Au on the Si site near the interface of SiO2 on Si(001), 3.6 Å into the Si from interface 1
functional: HISS
remark: one site in one model; one charge is only metastable
transition level above valence band of Si (-1/-2): 1.59 eV

O vacancy near the interface of HfO2/SiO2 on Si(001), 3.6 Å into the amorphous HfO2 from interface 3, the second interface of SiO2 with HfO2, at a site bonded to 3 Hf
functional: TASK
remark: one site in one model; a metastable level in HSE06; the same calculation in HSE06 missed its lab check
transition level above valence band of Si (+1/0): 0.41 eV

S-decorated Si dangling-bond defect (two Si-Si back bonds, one Si-O back bond) close to the Si(001)-HfO2 interface, 0.5 Å into the Si from interface 1, the upper (001) face of Si against HfO2
functional: r²SCAN
remark: one site in one model; one charge is only metastable; a lower structure may be missing; the passivant also bonds to other atoms; the same calculation in HSE06 missed its lab check
transition level above valence band of Si (0/-1): -0.02 eV

O vacancy near the interface of Hf0.5Zr0.5O2/SiO2 on Si(001), 1.7 Å into the amorphous Hf0.5Zr0.5O2 from interface 2, the first interface of SiO2 with Hf0.5Zr0.5O2, at a site bonded to 3 Hf
functional: HISS
remark: one site in one model; a metastable level in HSE06; the same calculation in HSE06 missed its lab check
transition level above valence band of Si (+1/0): 0.82 eV